methylated amorphous SiO2 with 2.8 Si-CH3/nm² and 1.4 OH/nm² (model of SiOCH), reaction [C4H9O3P]H* + Ru(EtCp)(dmpd) → [C4H9O3P]Ru(EtCp)* + Hdmpd (Ru(EtCp)(dmpd) = (2,4-dimethylpentadienyl)(ethylcyclopentadienyl)ruthenium) at a full inhibitor layer of butylphosphonic acid (bound by BuPO3H2 + OH* → PC4H10O3* + H2O; 0.7 per nm²), in-plane cell area 1.45 nm² / r²SCAN+rVV10 (remark: one patch of a glass that a learned potential made; the slab may have a lower form) / q_Bader of the reacting H atom at the transition state 0.37 e / q_Bader of the reacting Ru atom at the transition state 0.84 e / q_Bader of the reacting C atom at the transition state -0.21 e